Calculated properties

[rev-vdW-DF2//r2SCAN+rVV10] clean (110) surface of tungsten, reaction butanal → C4H7O* + H* (by C-H scission), 1.13 nm² supercell (remark: r2SCAN+rVV10 missed its lab check on barriers): ΔE‡ (from the adsorbed state) = 0.33 eV, energy of the transition state with respect to the separated reactants = -2.02 eV
[HSE06-D3(BJ)//r2SCAN+rVV10] (2×1) Si(100) with F on every dimer atom, one each, etch step (*Ge)SiF3 + *Ge-F → *Ge + *Ge + SiF4(g) (SiF4 leaving, with a neighbour's F; once the site has reacted with 2 F2; Ge in place of two of the site's Si neighbours), 1.18 nm² surface cell (remark: r2SCAN+rVV10 missed its lab check on barriers): Ea = 0.62 eV, backward barrier from the adsorbed product state = 1.19 eV
[rev-vdW-DF2//r2SCAN+rVV10] α-cristobalite SiO2(101) with 4.9 single silanols per nm², reaction O-SiH2(NEt2)* + NH2 → O-SiH(NEt2)* + NH3 (hydrogen abstraction by a radical; following O-H* + SiH2(NEt2)2 → O-SiH2(NEt2)* + HNEt2; the grafted Si is bonded to one O of the surface), 1.63 nm² cell (remark: not checked against measurements; depends by tenths of an eV on whether the radical is hydrogen-bonded; depends on whether the radical takes a hydrogen bond): transition-state energy above the adsorbed reactants = -0.05 eV, barrier height measured from the separated reactants = -0.43 eV, backward activation energy from the adsorbed product complex = 1.01 eV, maximum rise in energy from any state to a later one on the full reaction and desorption profile = 0.53 eV
[rev-vdW-DF2//r2SCAN+rVV10] otherwise H-terminated Si(001)-(2×1), reaction Ge2H6(g) → GeH3* + GeH3* (dissociative adsorption; GeH3 goes to the Ge atom and GeH3 to the Si atom) at neighbouring atoms of two dimers in one row (bare Si and bare Ge), 2.36 nm² surface cell (remark: r2SCAN+rVV10 missed its lab check on barriers): transition-state energy relative to the adsorbed state = 0.58 eV, ETS − E(separated reactants) = -0.14 eV, reverse activation barrier Ea(rev) = 2.37 eV
[r2SCAN+rVV10] stepped (0001̄) surface of 4H-SiC (bilayer step height), all other surface sites capped by H, reaction SiH3CH3(g) → SiH2CH3* + H* (dissociative adsorption) at two neighbouring atoms of a step's edge (bare Si and bare Si), 2.62 nm² surface cell (remark: this method missed its lab check on barriers; a barrierless path may exist; a spin crossing wasn't calculated; its electronic state is in doubt): transition-state energy relative to the adsorbed state = 0.08 eV, reverse activation barrier Ea(rev) = 2.72 eV, Ea,overall (largest energy increase from any state to a later one) = 0.08 eV
[optB88-vdW//r2SCAN+rVV10] beta-Si₃N₄ (0001) with 6.0 OH and 6.0 NH groups per nm², reaction O-H* + Hf(MeCp)2Me2 → O-Hf(MeCp)2Me* + CH4 (Hf(MeCp)2Me2 = dimethylbis(methylcyclopentadienyl)hafnium), 1.50 nm² supercell (remark: r2SCAN+rVV10 missed its lab check on barriers; the slab has a lower form): ΔE‡ (from the adsorbed state) = 0.48 eV, energy of the transition state with respect to the separated reactants = -0.44 eV
[r2SCAN+rVV10] Si₄₀C₄₄H₆₀ model of a-SiC:H at 42 at% H, reaction Si-H + HCl → Si-Cl + H2 of one molecule with one Si-H bond, for the bond with the lowest-energy transition state found (remark: barely checked against measurements; the glass is a bond-switching model; probably about 0.2 eV too low, to judge by coupled cluster on molecules): activation energy relative to the molecule's lowest-energy state next to the bond = 0.64 eV
[HSE06-D3(BJ)//r2SCAN+rVV10] AlN(0001), with NH2 on three in four of the top Al atoms and NH3 on the rest, reaction N-H* + RuCp2 → N-Ru(C5H5)* + CpH (RuCp2 = bis(cyclopentadienyl)ruthenium), 1.00 nm² cell (remark: r2SCAN+rVV10 missed its lab check on barriers; the polar slab has an unscreened field): ΔE‡ (from the adsorbed state) = 3.82 eV, energy of the transition state with respect to the separated reactants = 3.23 eV